Th2RuSe (space group R-3m, no. 166) was studied in r2SCAN+rVV10, where its imaginary part of the interband dielectric function at 0.5 eV equals 46, its imaginary part of the interband dielectric function at 0.75 eV equals 27, its imaginary part of the interband dielectric function at 1 eV equals 16, its imaginary part of the interband dielectric function at 1.25 eV equals 18, its imaginary part of the interband dielectric function at 1.5 eV equals 12 and its imaginary part of the interband dielectric function at 2 eV equals 18.

Ni20Sn3B6 (space group Fm-3m, no. 225) was studied in r2SCAN, where its imaginary part of the interband dielectric function at 3 eV equals 14 and its imaginary part of the interband dielectric function at 5 eV equals 7.7.